Computed values

diamond cubic Si [Fd-3m], Al on Si's site next to Ga on Si's site, charge -1, spin 1/2, about C3v symmetry, nucleus: Si with 3 Si at 2.34 to 2.36 Å and 1 Ga at 2.37 Å, 2.37 Å from the atom with the most spin, mean of 3 alike by r2SCAN on HSE06 geometries (remark: the isotropic part lacks core polarization) => isotropic ²⁹Si hyperfine parameter A_iso -7.63 MHz, A_dip(²⁹Si) (A∥ = A_iso + 2A_dip) -2.91 MHz
3C-carborundum [F-43m], nearest-neighbor V_Si–V_C pair, 3C polytype, charge +1, spin 3/2, about C3v symmetry, nucleus: Si with 4 C at 1.88 to 1.89 Å, 4.61 Å from the atom with the most spin, mean of 3 alike by r2SCAN on HSE06 geometries (remark: a state with opposed spins is lower; not HSE06's ground state; the isotropic part lacks core polarization) => isotropic ²⁹Si hyperfine parameter A_iso -2.58 MHz, A_dip(²⁹Si) (A∥ = A_iso + 2A_dip) -0.47 MHz
β-trisilicon tetranitride, As_N, charge +1, spin 1/2, on the N site with 3 Si at a mean 1.73 Å, about C3h symmetry, nucleus: Si with 3 N at 1.70 to 1.71 Å and 1 As at 2.18 Å, 2.18 Å from the atom with the most spin, mean of 3 alike by r2SCAN on HSE06 geometries (remark: this charge is never the stable one; the isotropic part lacks core polarization) => isotropic ²⁹Si hyperfine parameter A_iso 20.5 MHz, A_dip(²⁹Si) (A∥ = A_iso + 2A_dip) 1.17 MHz